DFT results

DFT-HSE06 predicts that RhSeF in No. 156 has a computed band gap of 1.7 eV. DFT-r2SCAN gives Cu$_2$NiPS$_4$ in No. 82 an elastic constant (C11) of 120 GPa, an elastic constant (C12) of 69.5 GPa, an elastic constant (C13) of 71.8 GPa, an elastic constant (C33) of 124 GPa, an elastic constant (C44) of 38.9 GPa and an elastic constant (C66) of 36.5 GPa. r²SCAN+U predicts that BaCuCr$_2$O$_8$ in No. 2 has an energy above hull of 35 meV/atom and a density of 4.49 g/cm³. DFT-r2SCAN predicts that Ta$_2$Ga$_3$Al$_4$ in No. 12 has a unscreened plasma energy of free electrons of 3.14 eV, a least unscreened plasma energy over polarisations of 2.81 eV, a lowest plasmon of 17.34 eV, a sunlight absorbed by an opaque piece of 46 %, a daylight through a 10 nm film of 14 % and a width of hyperbolic range of 0.00 eV. DFT-r2SCAN gives YPd2Ag in P4/mmm an elastic constant (C11) of 153 GPa, an elastic constant (C12) of 91.1 GPa, an elastic constant (C13) of 103 GPa, an elastic constant (C33) of 167 GPa, an elastic constant (C44) of 34.5 GPa and an elastic constant (C66) of 22.3 GPa. DFT-r2SCAN gives Cu3GeSeS3 in Cm a permittivity at 633 nm (ε1) of 7.0 and a permittivity at 633 nm (ε2) of 3.1. DFT-r2SCAN gives La$_3$Pd$_3$Au$_2$ in No. 189 a states at the Fermi level of 0.36 per eV per atom. r²SCAN+rVV10 gives Ba3Te2S in P-3m1 a nearest neighbours (Ba–S) of 3.27 Å and a nearest neighbours (Ba–Te) of 3.47 Å.